Computed values

At the r²SCAN+rVV10 shifted to the HSE06 gap level, ZrCl4 (P2/c) shows a refractive index at 589 nm (at 35° from c) of 1.91, a refractive index at 589 nm (along b) of 1.94 and a refractive index at 589 nm (at 54° from a) of 2.01.
According to r²SCAN+U+rVV10 shifted to the HSE06 gap, InVSbF6 (P3) has a refractive index at long wavelengths of 1.80, an electronic permittivity of 3.24, a refractive index at 589 nm of 1.86, a birefringence at long wavelengths of 0.076, a birefringence at 589 nm of 0.096 and a Abbe number of 15.
At the r²SCAN+rVV10 level, trigonal Mn<sub>3</sub>Si<sub>2</sub>Te<sub>6</sub> (P-31c) shows a mean Bader basin volume (Mn) of 14.1 Å³, a mean Bader basin volume (Si) of 16.2 Å³ and a mean Bader basin volume (Te) of 37.7 Å³.
According to r²SCAN+rVV10, triclinic C<sub>16</sub>H<sub>20</sub>Br<sub>4</sub>CdN<sub>6</sub>O<sub>8</sub> (P-1) has a gap slope with pressure of 27.2 meV/GPa, a computed gap slope with log volume of -0.44 eV, a computed least direct gap slope with log volume of -0.44 eV and a hydrostatic bulk modulus of 16.0 GPa.
According to r2SCAN, orthorhombic PbZrO<sub>3</sub> has a hole mass (along c) of 0.68 m_e, a hole mass (along b) of 0.86 m_e and a hole mass (along a) of 1.2 m_e.
According to r2SCAN, orthorhombic Nb<sub>4</sub>Mo<sub>3</sub>Rh (Pmmm) has a mean Bader charge (Nb) of 0.75 e, a mean Bader charge (Mo) of -0.56 e and a mean Bader charge (Rh) of -1.33 e.
According to r2SCAN, tetragonal ZrRuGa<sub>5</sub> (P4/mmm) has a colour CIELAB (L*) of 74, a colour CIELAB (a*) of 5, a colour CIELAB (b*) of 1 and a colour CIELAB (C*) of 5.
At the r2SCAN level, cubic SrZr<sub>3</sub>O<sub>4</sub>F<sub>6</sub> (Fm-3m) shows an energy above hull of 0.0 meV/atom, a cohesive energy of 6.53 eV/atom and a density of 5.49 g/cm³.
According to r2SCAN, trigonal V<sub>6</sub>CrAl<sub>2</sub> (P-3m1) has a net magnetic moment of 0.00 μB per atom.
At the r2SCAN level, orthorhombic YScO<sub>3</sub> (Ibca) shows an electrons per atom (filled shells, Y 4d) of 1.2, a band centre from the valence band top (filled shells, Y 4d) of -2.20 eV, an electrons per atom (filled shells, Sc 3d) of 1.2, a band centre from the valence band top (filled shells, Sc 3d) of -2.11 eV, an electrons per atom (filled shells, O 2p) of 5.0 and a band centre from the valence band top (filled shells, O 2p) of -1.62 eV.
At the HSE06 level, RbK2Mg2F7 (rubidium potassium magnesium fluoride) (I4/mmm, No. 139) shows a computed band gap of 8.99 eV.
According to r2SCAN, rhombohedral Li<sub>8</sub>ReO<sub>6</sub> (R-3) has a distance to the next valence band of its spin of 0.03 eV.